Within r2SCAN+rVV10 with HSE06 band edges, tetragonal bismuth oxyfluoride (001)/rhombohedral molybdenum disulfide (0001) (remark: this method missed its lab check) is found to have a conduction offset (film less substrate) of 1.06 eV.
cinnabar-type HgO was studied in r2SCAN+rVV10, where its rms displacement along one axis at 0 K (Hg) equals 0.038 Å and its rms displacement along one axis at 0 K (O) equals 0.066 Å.